* ordered Hf$_{0.25}$Zr$_{0.75}$O$_{2}$ (Amm2, no. 38), (001) biaxial strain, ε$_{∥}$ = -1.5%, ε$_{⊥}$ = 0: DFT (PBE) electron effective mass 0.88 mₑ
* Mg2CdZnO4 (P4mm), +0.8% uniaxial strain along [110]: DFT (PBEsol) strain energy 0.313 meV/atom, uniaxial stress (+ tensile, − compressive) 1.276 GPa
* CrSe$_{2}$ (P-3m1, no. 164): optB88-vdW magnetic moment 0.7 μB/atom
* ordered GeS$_{0.5}$Te$_{0.5}$ (R3m, no. 160), under biaxial strain of +0.5% in the (10-10) plane: HSE06@PBE calculated E$_{g}$ 0.5 eV